HSE run on cobalt thiogallate (I4̄), indium-on-cobalt substitution, dopant: In, 20% finished: net spin moment of the cell = 11 μB
GGA-PBEsol run on Ag₂Se₄W, tantalum-on-tungsten substitution in a sheet, 1 out of 4 (remark: doubtful) finished: net spin moment of the cell = 0.500 μB, largest spin moment on one atom = 0.049 μB
GGA-PBEsol run on chalcopyrite zinc tin arsenide, tantalum-on-zinc substitution, dopant: Ta, 10% finished: net spin moment of the cell = 1.081 μB, largest spin moment on one atom = 0.403 μB
GGA-PBEsol run on Br₅K₂Li₃ (C2/m), neutral missing bromine atom (site 2 of 3), 30 atoms/cell finished: net spin moment of the cell = 1 μB, largest spin moment on one atom = 0.057 μB
N12 run on CoIr₂Ni (I4/mmm), zinc-on-cobalt substitution, dopant: Zn, 20% (remark: doubtful) finished: net spin moment of the cell = 0.004 μB
r2SCAN+D4 run on BaO₄Sr₃ (Pm3̄m), phosphorus-on-oxygen substitution (next to 6 Sr), 1 out of 16 finished: net spin moment of the cell = 1 μB
mBEEF run on cobalt trichloride, neutral missing chlorine atom in a sheet, 32 atoms/cell finished: net spin moment of the cell = 17 μB, largest spin moment on one atom = 2.258 μB
GGA-PBEsol run on Al₆GaInN₈ (P3m1), silicon-on-aluminum substitution (site 5 of 6), dopant: Si, 16.7% (remark: doubtful) finished: net spin moment of the cell = 0.228 μB, largest spin moment on one atom = 0.052 μB
LDA+U run on O₈SiTi₃ (Cm), vanadium-on-titanium substitution (5-fold site), 1 out of 9 finished: net spin moment of the cell = 1 μB, largest spin moment on one atom = 0.979 μB
mTASK run on BeCdSe₂ (I4̄2d), neutral missing beryllium atom, 32 atoms/cell (remark: doubtful) finished: net spin moment of the cell = 1.947 μB
r2SCAN+rVV10 run on HfZrO4 (I41md), Sc substituting for Hf, 1 in 4 finished: net spin moment of the cell = 1 μB
optB88-vdW run on HfPt₂S₆ (R3̄), bismuth-on-hafnium substitution, 1 out of 4 (remark: doubtful: the moment doesn't fit the electron count, so bands are partly filled on this k-mesh) finished: net spin moment of the cell = 0.742 μB, largest spin moment on one atom = 0.085 μB
WC run on AlN₅Sc₄ (I4/m), neutral missing nitrogen atom (next to 1 Al and 5 Sc), 30 atoms/cell (remark: doubtful) finished: net spin moment of the cell = 0.010 μB, largest spin moment on one atom = 0.001 μB
r2SCAN+rVV10 run on double perovskite Ba₂MoNiO₆, neutral antisite molybdenum on the nickel sublattice, 40 atoms/cell (remark: not the ground state) finished: net spin moment of the cell = 8 μB, largest spin moment on one atom = 1.704 μB
optB86b-vdW run on As₂In₆PSb₃ (Cm), neutral arsenic self-interstitial, 24 atoms/cell (remark: doubtful) finished: net spin moment of the cell = 0.236 μB, largest spin moment on one atom = 0.062 μB
GGA-PBEsol run on chromium gallium carbide MAX phase, lead-on-gallium substitution, dopant: Pb, 12.5% (remark: doubtful) finished: net spin moment of the cell = 0.866 μB
r2SCAN+rVV10 run on Cd₇PbS₈ (Amm2), neutral missing cadmium atom (site 3 of 4), 32 atoms/cell (remark: doubtful) finished: net spin moment of the cell = 0.111 μB, largest spin moment on one atom = 0.022 μB
GGA-PBEsol run on GeO₄Si (Cmmm), phosphorus-on-oxygen substitution (next to 2 Ge and 1 Si), 1 out of 32 finished: net spin moment of the cell = 1 μB, largest spin moment on one atom = 0.398 μB
LDA run on In₃Mg₂S₈Ti (R3̄m), neutral missing sulfur atom (next to 3 In and 1 Mg), 28 atoms/cell finished: net spin moment of the cell = 1.993 μB, largest spin moment on one atom = 0.925 μB
GAM run on ε-indium sulphide, iron-on-indium substitution, 1 out of 16 finished: net spin moment of the cell = 5.004 μB, largest spin moment on one atom = 3.724 μB
r²SCAN run on Ag2Cr3TaS8 (P2/m), neutral H interstitial, 28-atom cell (remark: not the ground state) finished: net spin moment of the cell = 19 μB, largest spin moment on one atom = 2.892 μB
r2SCAN+D3(BJ) run on F₆IrNaRb (P312), neutral interstitial lithium, 27 atoms/cell finished: net spin moment of the cell = 2 μB, largest spin moment on one atom = 0.404 μB
r²SCAN run on BaKSb (P31m), tin-on-antimony substitution (next to 3 Ba and 6 K), 1 out of 18 finished: net spin moment of the cell = 1 μB, largest spin moment on one atom = 0.509 μB
LDA run on Na₂O₄Pd₃ (Immm), neutral missing sodium atom, 36 atoms/cell (remark: doubtful) finished: net spin moment of the cell = 0.002 μB, largest spin moment on one atom = 0.000 μB